First-principles data

RbTaOBr4 (space group C2) was studied in MVS (remark: doubtful), where its hole mass (harmonic mean over directions) equals 1.696 m_e. BaScTe3 (space group C2/m) was studied in MVS, where its hole mass (harmonic mean over directions) equals 1.026 m_e. LiZnSeCl (space group R3m) was studied in PBEsol (remark: doubtful), where its hole mass (harmonic mean over directions) equals 0.325 m_e. NaGaS2 (space group I4/mcm) was studied in MS1, where its hole mass (harmonic mean over directions) equals 0.954 m_e. Within PBEsol, TlNaS (space group P4/nmm) (remark: doubtful) is found to have a hole mass (harmonic mean over directions) of 1.915 m_e. Within r2SCAN, SrMgO2 (space group P3_121) is found to have a hole mass (harmonic mean over directions) of 3.308 m_e. Within r2SCAN, MgIn2SnAs4 (space group I-42m) is found to have a hole mass (harmonic mean over directions) of 0.121 m_e. Within LDA, ordered Mg0.25Cd0.75Se0.25S0.25Te0.5 (space group Pm) is found to have a hole mass (harmonic mean over directions) of 0.202 m_e and an energy of mixing from MgCd3Se2Te2 and MgCd3S2Te2 in the Amm2 structure of 1.707 meV/atom. Within rVV10, Ag2TeBr6 (space group R-3) (remark: doubtful) is found to have a hole mass (harmonic mean over directions) of 0.981 m_e. Within SCAN+rVV10, Sb4O4SeS (space group Pm) is found to have a hole mass (harmonic mean over directions) of 0.784 m_e. KTlS3 (space group Cmc21) was studied in r2SCAN+D4+SOC, where its hole mass (harmonic mean over directions) equals 0.986 m_e. MgAl2ZrO6 (space group P-3m1) was studied in r2SCAN (remark: doubtful), where its hole mass (harmonic mean over directions) equals 2.122 m_e. RaSrMgMoO6 (space group F-43m) was studied in LDA+U (remark: doubtful), where its hole mass (harmonic mean over directions) equals 1.620 m_e. Within r2SCAN, Sr2BiSbO6 (space group R-3) is found to have a hole mass (harmonic mean over directions) of 1.058 m_e and a highest zone-centre vibration of the computed cell of 683.7 cm⁻¹. Within TM, BaAgAuSiSe4 (space group C2) is found to have a hole mass (harmonic mean over directions) of 0.384 m_e. Within r2SCAN, CuAg2Al3S6 (space group C2) is found to have a hole mass (harmonic mean over directions) of 0.767 m_e, a highest zone-centre vibration of the computed cell of 457.2 cm⁻¹ and an energy of mixing from CuAlS2 and AgAlS2 in the P-4m2 structure of 16.69 meV/atom. Sr2H3F (space group Pn-3m) was studied in EV93, where its hole mass (harmonic mean over directions) equals 0.554 m_e. Within PBEsol, Cu2CdSiS2Te2 (space group C2) is found to have a hole mass (harmonic mean over directions) of 0.217 m_e, a shear modulus (Hill average) of 26.09 GPa, a Young's modulus (Hill average) of 69.46 GPa, a Poisson's ratio (Hill average) of 0.331 and a longitudinal speed of sound in a polycrystal of 4.380 km/s. Within r2SCAN, Na2LiZr3Rh3Sn3 (space group Imm2) is found to have a hole mass (harmonic mean over directions) of 0.574 m_e, a highest zone-centre vibration of the computed cell of 387.5 cm⁻¹ and an energy of mixing from LiZrRhSn and NaZrRhSn in the F-43m structure of 4.118 meV/atom. Within r2SCAN, AuAlO2 (space group Pna2_1) is found to have a hole mass (harmonic mean over directions) of 1.247 m_e. ordered Mg0.5Hg0.5Te0.5Se0.5 (space group Cm) was studied in r2SCAN (remark: doubtful), where its hole mass (harmonic mean over directions) equals 0.273 m_e. Within PBEsol, Rb2CsTeH (space group P4/mmm) is found to have a hole mass (harmonic mean over directions) of 0.629 m_e, a shear modulus (Hill average) of 10.01 GPa, a Young's modulus (Hill average) of 24.25 GPa, an elastic constant C11 of 30.81 GPa and an elastic constant C12 of 8.69 GPa. BaSiSe3 (space group C2/m) was studied in r2SCAN (remark: doubtful), where its hole mass (harmonic mean over directions) equals 1.138 m_e. Within mBJ, Al4NP2As (space group R3m) is found to have a hole mass (harmonic mean over directions) of 0.382 m_e.